LaBiSe (P4/nmm) | r2SCAN+rVV10 | formation energy from the elements: -1.7 eV/atom
LiCdTeBr (Pmn21) | r2SCAN | net spin moment: 0.0 μB per atom
Zr3CuN(130) surface (Cmcm) | r2SCAN | surface energy per unit area: 1.8 J/m^2
Bi4HgW3O16 (Cc) | r2SCAN | formation energy from the elements: -1.8 eV/atom
K2Ti5N7 (R-3m) | r2SCAN | theoretical density: 4.33 g/cm3 | cohesive energy: 5.67 eV/atom | N(EF): 0.17 per eV per atom
La15Cu16AuO48 (Cm) | r2SCAN+U | atomic volume: 12 Å3/atom
Ca2PtTiSi2O10 (Pc) | HSE06 | computed energy gap: 2.5 eV
CdGa2SiP4 (I-42m), (102) surface | r2SCAN | surface energy per unit area: 0.8 J/m^2
HgBeTe2 (P4_2/m) | r2SCAN+rVV10 | theoretical density: 5.98 g/cm3 | formation energy with respect to competing phases: 118 meV per atom | cohesive energy: 2.60 eV/atom
Li2Ca11Mg21Ge2O36 (P3m1), (10-11) surface | r2SCAN | surface energy per unit area: 1.5 J/m^2
PbTi2Si2O(PO4)6 (R-3) | r2SCAN+U+rVV10 | elastic shear modulus: 21 GPa | Young's modulus: 54 GPa
ZnBeS2 (P4_12_12) | r2SCAN, averaged at 300 K, over all directions | average effective mass of holes: 0.91 m₀